Calculations on Zn on Si's site in 4H-SiC [P63mc] (4H polytype, hexagonal (h) Si site, charge -2, no free-carrier scattering, averaged over directions) with HSE06 (partly with r2SCAN force constants) + T-matrix and Boltzmann transport (remark: the same calculation in r2SCAN missed its lab check on dopants that give free carriers; the defect's scattering is probably a little low; from a small supercell, whose images affect the defect strongly) yield a defect density threshold for 10% suppression of κph at T = 300 K of 2.7e+18 cm⁻³ and a defect density threshold for 50% suppression of κph at T = 300 K of 7.2e+19 cm⁻³.